α-cristobalite SiO2(101) with 4.9 Si-H per nm², bis(ethylbenzene)molybdenum adsorbed, 1.63 nm² cell by ωB97M-V//r2SCAN+rVV10 (remark: not checked against measurements) → non-dissociative adsorption energy (negative if bound) -0.71 eV
a-HfO2 with a surface OH coverage of 6.7 per nm², tetrakis(dimethylamido)hafnium adsorbed on a full inhibitor layer of dichlorodimethylsilane (bound by SiMe2Cl2 + H* → SiC2H6Cl* + HCl; 3.3 per nm²), supercell area of 1.19 nm² by r2SCAN+rVV10 (remark: one patch of a glass that a learned potential made) → nearest-neighbour distance from the molecule's Hf to inhibitor Cl 3.74 angstrom, height of the precursor Hf atom above the topmost heavy atom of the undisturbed layer 0.7 angstrom, net Bader charge of the adsorbed molecule 0.02 e
clean (110) surface of tungsten, reaction [C3H4F3S]* + MoCl5 → Cl* + [C3H4F3S]MoCl4 at a full inhibitor layer of CF3C2H4SH (bound by CF3C2H4SH → C3H4SF3* + ½ H2; 6.1 per nm²), 1.48 nm² supercell, gas pressure 10 Pa by transition-state theory on r2SCAN+rVV10 (remark: not checked against measurements; from a constrained structure, not a true saddle; the final products' energy is unknown; the top may be a constrained point on the way into the layer; with estimated vibrations) → base-10 logarithm of the per-site net rate in s⁻¹ at 250 °C, assuming no competing reactions -48.7, base-10 logarithm of the per-site net rate in s⁻¹ at 400 °C, assuming no competing reactions -38.2, base-10 logarithm of the per-site net rate in s⁻¹ at 550 °C, assuming no competing reactions -31.4
bare TiSi2 (C54) (001), reaction C4H9S* + H2O → BuSH + OH* at a full inhibitor layer of butanethiol (bound by BuSH → C4H9S* + H*; 5.1 per nm²), supercell area of 1.57 nm² by optB88-vdW//r2SCAN+rVV10 (remark: r2SCAN+rVV10 missed its lab check on layers' densities and losses; a higher saddle may lie on the way; the slab has a lower form) → activation energy from the adsorbed state 0.45 eV, transition-state energy relative to the separated reactants 0.22 eV
amorphous Si3N4 with 4.3 F and 4.3 NH per nm², reaction N-H* + Hf(OtBu)4 → N-Hf(OtBu)3* + tBuOH (Hf(OtBu)4 = tetrakis(tert-butoxo)hafnium), 1.16 nm² cell, gas at 10 Pa by transition-state theory on ωB97M-V//r2SCAN+rVV10 (remark: r2SCAN+rVV10 missed its lab check on sticking probabilities; crowded by its periodic images; its edge-sharing tetrahedra may be unusually reactive; one patch of a glass that a learned potential made; the slab has a lower form) → base-10 logarithm of the per-site net rate in s⁻¹ at 150 °C, assuming no competing reactions 2.8, base-10 logarithm of the per-site net rate in s⁻¹ at 250 °C, assuming no competing reactions 1.3, base-10 logarithm of the per-site net rate in s⁻¹ at 350 °C, assuming no competing reactions 0.2, base-10 logarithm of the per-site net rate in s⁻¹ at 450 °C, assuming no competing reactions -0.6
bare TiN(100), reaction [C6H6N]* + GaMe3 → Me* + [C6H6N]GaMe2 (GaMe3 = trimethylgallium) at a full inhibitor layer of aniline (bound by aniline → C6H6N* + ½ H2; 4.5 per nm²), 1.78 nm² cell, gas at 10 Pa by transition-state theory on rev-vdW-DF2//r2SCAN+rVV10 (remark: not checked against measurements; a higher saddle may lie on the way; from a constrained structure, not a true saddle; with estimated vibrations) → base-10 logarithm of the per-site net rate in s⁻¹ at 150 °C, assuming no competing reactions -28.1, base-10 logarithm of the per-site net rate in s⁻¹ at 250 °C, assuming no competing reactions -23.1, base-10 logarithm of the per-site net rate in s⁻¹ at 350 °C, assuming no competing reactions -19.7
amorphous Ta2O5 with 4.7 OH per nm², carrying the product of Ru(PhEt)(Et-chd) → RuC8H12* + C8H10* (and then C8H10 leaves to the gas), H2 adsorbed, supercell area of 1.27 nm² by r2SCAN+rVV10 (remark: includes a rearrangement of the surface; one patch of a glass that a learned potential made; the precursor's own reaction is doubtful; the slab has a lower form) → minimum H(molecule)–Ru(surface) distance 1.71 angstrom, relative lengthening of the adsorbate's most stretched H-H bond on adsorption 19 %, net Bader charge of the adsorbed molecule -0.07 e
disordered RuO2 layer on Ru(0001), with 3.8 OH per nm² (a model of ruthenium's native oxide), MoCl5 adsorbed on a full inhibitor layer of acetylacetone (enol) (bound by Hacac + OH* → C5H7O2* + H2O; 2.5 per nm²), less one molecule per cell,, supercell area of 1.57 nm² by optB88-vdW//r2SCAN+rVV10 (remark: not checked against measurements; includes a rearrangement of the surface; its electronic state is in doubt; one patch of a glass that a learned potential made) → non-dissociative adsorption energy (negative if bound) -2.31 eV
clean (111) surface of copper, dimethylbis(methylcyclopentadienyl)hafnium adsorbed on a full inhibitor layer of aniline (bound by aniline → C6H6N* + ½ H2; 5.4 per nm²), supercell area of 1.48 nm² by r2SCAN+rVV10 → nearest-neighbour distance from the molecule's C to inhibitor H 2.64 angstrom, height of the precursor Hf atom above the topmost heavy atom of the undisturbed layer 4.6 angstrom, net Bader charge of the adsorbed molecule -0.01 e
bare cubic TaN(100), distorted, reaction Hf(NMe2)4 → Hf(NMe2)3* + NMe2* (Hf(NMe2)4 = tetrakis(dimethylamido)hafnium) at a full inhibitor layer of 3-hexyne (bound by hexyne → C6H9* + ½ H2; 3.2 per nm²), less one molecule per cell,, 1.54 nm² cell, gas at 10 Pa by transition-state theory on optB88-vdW//r2SCAN+rVV10 (remark: not checked against measurements; from a constrained structure, not a true saddle; its electronic state is in doubt; the ideal slab's distortion is peculiar to this cell; the product can fall back, so it assumes a further step that takes 1 s; with estimated vibrations) → base-10 logarithm of the per-site net rate in s⁻¹ at 150 °C, assuming no competing reactions -19.9, base-10 logarithm of the per-site net rate in s⁻¹ at 250 °C, assuming no competing reactions -20.3, base-10 logarithm of the per-site net rate in s⁻¹ at 350 °C, assuming no competing reactions -20.6
a-InGaZnO4 with a surface OH coverage of 6.9 per nm², tricarbonyl(2,3-dimethylbutadiene)ruthenium adsorbed, supercell area of 1.16 nm² by optB88-vdW//r2SCAN+rVV10 (remark: not checked against measurements; one patch of a glass that a learned potential made; the slab has a lower form) → non-dissociative adsorption energy (negative if bound) -1.02 eV
a-Al2O3 with a surface OH coverage of 7.2 per nm², reaction O-[C8H11O2Si]* + MoCl5 → O-MoCl4* + [C8H11O2Si]Cl at a full inhibitor layer of trimethoxy(phenyl)silane (bound by SiPh(OMe)3 + H* → SiC8H11O2* + CH4O; 1.8 per nm²), less one molecule per cell,, supercell area of 1.11 nm² by HSE06-D3(BJ)//r2SCAN+rVV10 (remark: not checked against measurements; an unconfirmed saddle; one patch of a glass that a learned potential made; the slab has a lower form) → transition-state energy relative to the separated reactants -0.49 eV, activation energy from the adsorbed state 1.31 eV
clean (0001) surface of ruthenium, bis(cyclopentadienyl)nickel adsorbed on a full inhibitor layer of (dimethylamino)trimethylsilane (bound by SiMe3(NMe2) → SiC5H14N* + ½ H2; 1.9 per nm²), less one molecule per cell,, supercell area of 1.57 nm² by r2SCAN+rVV10 → minimum C(molecule)–Ru(surface) distance 2.16 angstrom, minimum Ni(molecule)–Ru(surface) distance 2.38 angstrom, height of the precursor Ni atom above the topmost heavy atom of the undisturbed layer -2.7 angstrom, net Bader charge of the adsorbed molecule -0.98 e
a-WO3 with 4.1 OH/nm² (W native oxide model), reaction Si(nPr)(OMe)3 → Si(nPr)(OMe)2* + OMe* (Si(nPr)(OMe)3 = trimethoxy(propyl)silane), supercell area of 1.46 nm² by ωB97M-V//r2SCAN+rVV10 (remark: r2SCAN+rVV10 missed its lab check on barriers; a higher saddle may lie on the way; an unconfirmed saddle; one patch of a glass that a learned potential made) → activation energy from the adsorbed state 1.10 eV, transition-state energy relative to the separated reactants -0.16 eV
Si0.5Ge0.5(100)-(2×1):H (1 H per dimer atom), reaction MoCl5 → MoCl4* + Cl* (opening one of the surface's Si-Ge bonds), supercell area of 1.22 nm² by rev-vdW-DF2//r2SCAN+rVV10 (remark: not checked against measurements; one random arrangement of the alloy; other bonds change too) → energy of the adsorbed products relative to the separated reactants, with surface annealing -1.04 eV
a-MoO3 surface (4.1 OH nm⁻²) representing the native oxide of molybdenum, reaction O-[C4H12NSi]* + MoCl5 → O-MoCl4* + [C4H12NSi]Cl at a full inhibitor layer of bis(dimethylamino)dimethylsilane (bound by SiMe2(NMe2)2 + H* → SiC4H12N* + C2H7N; 2.0 per nm²), 1.46 nm² supercell, gas pressure 10 Pa by transition-state theory on optB88-vdW//r2SCAN+rVV10 (remark: not checked against measurements; a structure isn't fully relaxed; one patch of a glass that a learned potential made; with estimated vibrations) → base-10 logarithm of the per-site net rate in s⁻¹ at 250 °C, assuming no competing reactions -1.1, base-10 logarithm of the per-site net rate in s⁻¹ at 400 °C, assuming no competing reactions -1.1, base-10 logarithm of the per-site net rate in s⁻¹ at 550 °C, assuming no competing reactions -1.1